Computed values

According to r2SCAN with semicore states, an O atom (bonded to 1 In, 1 Ga and 1 Zn at 1.83 to 2.11 Å) in InGaZnO$_{4}$ quenched into the amorphous state at 270 K ps⁻¹ (defect-free, quenched sample 1) (remark: such values missed their lab check; a learned potential made the glass) has a C_Q(¹⁷O) of 5.12 MHz.

According to r²SCAN, an O atom (bonded to 1 In, 1 Ga and 2 Zn; 3.37 Å from the defect) at interstitial H (charge -1; as a hydroxyl; nearest metals In at 2.5 Å, In at 2.6 Å, In at 2.8 Å, Zn at 2.8 Å and Ga at 3.0 Å) in a-InGaZnO (In:Ga:Zn = 1:1:2) (remark: such values missed their lab check; a learned potential made the glass; metals trap two of the electrons, and in HSE06 such forms are almost never as stable as charge +1; includes a lasting rearrangement of the glass) has a C_Q(¹⁷O) of 3.38 MHz and an EFG asymmetry parameter η of 0.41.

According to r²SCAN, an O atom (neighbours In at 2.10 Å (which has 5 O), Zn at 2.14 Å (4 O), In at 2.16 Å (5 O), In at 2.20 Å (6 O); 2.87 Å from the defect) at an O vacancy holding one H (charge +1; as H on metal; the missing O was bonded to 2 In and 2 Zn; nearest metals In at 2.1 Å, Zn at 2.2 Å, In at 2.5 Å, Zn at 2.7 Å and Zn at 2.7 Å) in a-In-Zn-O (cation ratio In:Zn = 1:3) (remark: such values missed their lab check; a learned potential made the glass) has a C_Q(¹⁷O) of 3.31 MHz and an EFG asymmetry parameter η of 0.58.

According to HSE06 on r2SCAN geometries, an O atom (bonded to 3 In and 1 Zn; 2.79 Å from the defect) at interstitial H (charge -1; as a hydroxyl; nearest metals In at 2.4 Å, In at 2.6 Å, Zn at 2.6 Å, In at 2.6 Å and In at 3.3 Å) in a-InGaZnO (In:Ga:Zn = 2:1:1) (remark: such values missed their lab check; a learned potential made the glass; it may ionize in a larger cell; metals trap two of the electrons, and in HSE06 such forms are almost never as stable as charge +1) has a C_Q(¹⁷O) of 4.17 MHz.

At the LAK on r2SCAN geometries level, an O atom (bonded to 2 Ga and 1 Zn at 1.82 to 1.95 Å) in amorphous In-Ga-Zn oxide (In:Ga:Zn = 1:3:2) (defect-free, quenched sample 5) (remark: such values missed their lab check; a learned potential made the glass) shows a C_Q(¹⁷O) of 4.38 MHz.

At the r2SCAN with semicore states level, an O atom (bonded to 1 In, 1 Ga and 1 Zn at 1.84 to 2.16 Å) in a-InGaZnO (In:Ga:Zn = 4:2:3) (defect-free, quenched sample 3) (remark: such values missed their lab check; a learned potential made the glass) shows a C_Q(¹⁷O) of 5.09 MHz.

According to r2SCAN with semicore states, an O atom (bonded to 3 Ga at 1.86 to 1.98 Å) in amorphous Ga2O3 (defect-free, quenched sample 4) (remark: such values missed their lab check; a learned potential made the glass) has a C_Q(¹⁷O) of 3.96 MHz.

At the HSE06 on r2SCAN geometries level, an O atom (bonded to 2 In and 1 Ga at 1.93 to 2.18 Å) in a-In-Ga-O (cation ratio In:Ga = 1:1) (defect-free, quenched sample 1) (remark: such values missed their lab check; a learned potential made the glass) shows a C_Q(¹⁷O) of 4.57 MHz.

At the LAK on r2SCAN geometries level, an O atom (bonded to 3 In and 1 Zn; 3.69 Å from the defect) at interstitial H (charge -1; as a hydroxyl; nearest metals Zn at 2.4 Å, Zn at 2.6 Å, Zn at 2.7 Å, Zn at 2.7 Å and Zn at 2.9 Å) in a-In-Zn-O (cation ratio In:Zn = 1:1) (remark: such values missed their lab check; a learned potential made the glass; it may ionize in a larger cell; metals trap two of the electrons, and in HSE06 such forms are almost never as stable as charge +1; includes a lasting rearrangement of the glass) shows a C_Q(¹⁷O) of 2.51 MHz.

According to HSE06 on r2SCAN geometries, an O atom (bonded to 1 In and 2 Ga; 3.01 Å from the defect) at an O vacancy holding one H (charge +1; as H on metal; the missing O was bonded to 2 In and 1 Ga; nearest metals Ga at 1.8 Å, In at 2.6 Å, In at 2.6 Å, Ga at 2.9 Å and In at 3.6 Å) in a-In-Ga-O (cation ratio In:Ga = 3:1) (remark: such values missed their lab check; a learned potential made the glass) has a C_Q(¹⁷O) of 5.37 MHz.

According to r²SCAN, an O atom (bonded to 3 In; 3.10 Å from the defect) at an O vacancy (charge 0; the missing O was bonded to 3 In; nearest metals In at 1.7 Å, In at 2.0 Å, In at 2.6 Å, In at 3.8 Å and In at 3.8 Å) in amorphous In2O3 (remark: such values missed their lab check; a learned potential made the glass; it may ionize in a larger cell) has a C_Q(¹⁷O) of 4.43 MHz and an EFG asymmetry parameter η of 0.59.

At the HSE06 on r2SCAN geometries level, an O atom (bonded to 1 In and 2 Ga at 1.86 to 2.35 Å) in a-InGaZnO (In:Ga:Zn = 2:1:2) (defect-free, quenched sample 2) (remark: such values missed their lab check; a learned potential made the glass) shows a C_Q(¹⁷O) of -2.93 MHz.

At the HSE06 on r2SCAN geometries level, an O atom (bonded to 4 In; 2.92 Å from the defect) at interstitial H (charge +1; as a hydroxyl; nearest metals Zn at 2.4 Å, In at 2.6 Å, Ga at 2.6 Å, In at 2.8 Å and In at 3.1 Å) in amorphous In-Ga-Zn oxide (In:Ga:Zn = 5:1:3) (remark: such values missed their lab check; a learned potential made the glass) shows a C_Q(¹⁷O) of -0.78 MHz.

At the r²SCAN level, an O atom (bonded to 3 In at 2.07 to 2.10 Å) in amorphous In-Ga-Zn oxide (In:Ga:Zn = 4:1:1) (defect-free, quenched sample 1) (remark: such values missed their lab check; a learned potential made the glass) shows a C_Q(¹⁷O) of 5.46 MHz and an EFG asymmetry parameter η of 0.17.

According to LAK on r2SCAN geometries, an O atom (bonded to 1 In, 1 Ga and 2 Zn; 3.49 Å from the defect) at an O vacancy holding two H (charge 0; as two H on metals; the missing O was bonded to 1 In, 1 Ga and 2 Zn; nearest metals Ga at 1.9 Å, Zn at 2.1 Å, Zn at 2.1 Å, In at 2.4 Å and Zn at 3.3 Å) in amorphous In-Ga-Zn oxide (In:Ga:Zn = 2:1:3) (remark: such values missed their lab check; a learned potential made the glass) has a C_Q(¹⁷O) of 4.07 MHz.

According to r²SCAN, an O atom (bonded to 3 In; to 4 In without the defect; 3.22 Å from the defect) at interstitial H (charge -1; as H on metal; nearest metals In at 1.8 Å, Ga at 1.9 Å, In at 2.8 Å, In at 3.0 Å and In at 3.2 Å) in a-InGaZnO (In:Ga:Zn = 3:1:1) (remark: such values missed their lab check; a learned potential made the glass; usually not the lowest form at this charge) has a C_Q(¹⁷O) of 2.85 MHz and an EFG asymmetry parameter η of 0.35.